Calculated properties

Formula, Space group, System, Theory, Remark, Result
TiMnCoSn, "F-43m, No. 216", -, HSE06 hybrid DFT, -, calculated energy gap 0.98 eV
AgLa2, P4/mmm, -, DFT-LDA, doubtful: it includes the strain energy of another functional's geometry, E_f -0.14 eV atom⁻¹
CoPtSi4, "P4/mmm, No. 123", 9 GPa, r2SCAN meta-GGA, -, intrinsic resistivity at 300 K 13.9 μΩ cm
Y2Ag2ZnHgGa4, "C222, No. 21", -, DFT (PBEsol), -, E_f -0.44 eV atom⁻¹
MnAlSn, "Pnma, No. 62", -0.8% isotropic strain within the (001) plane, TPSS, -, calculated minimum direct energy gap 0.670 eV
NbCoPtSi2, "I-4m2, No. 119", -, HSE06 hybrid DFT, "doubtful: the cells may be in different spin or electronic states, so their differences needn't come from the stated change", DOS within ~0.2 eV of E_F 0.327 states/eV per atom
Ba2Zn4Bi3P, "C222, No. 21", -1.5% isotropic strain within the (001) plane, PET-MAD-S 1.6 (machine-learned potential), doubtful: it relaxed to a cell whose proportions differ from the given one's by over 8%, softest optical mode frequency at q = 0 (negative if unstable) 33.65 cm-1
K2YO6I, Fm-3m, +1% biaxial strain in the (001) plane, DD-PBE0, -, calculated energy gap 5.49 eV